{"formula": "Ti substituted for Si at the coincidence interface of tetragonal WSi2(110) and the Si-terminated 3C-SiC(111) surface", "case": "most stable site, one solute atom per 0.71 nm², matched at 4:9 surface cells, rotated by 0.2°, SiC strained by -1.7% and -2.5%", "xc": "r²SCAN", "remark": "an idealized interface, with no sites tried inside the SiC", "d_min(Ti-C) at the Ti solute [Å]": 2.42, "d_min(Ti-Si) at the Ti solute [Å]": 2.57, "d_min(Ti-W) at the Ti solute [Å]": 2.64, "net Bader charge of the Ti solute [e]": 1.33, "local magnetic moment of the Ti solute from Hirshfeld analysis [μB]": 0.00, "atomic volume of the Ti solute (Voronoi) [Å3]": 14.4}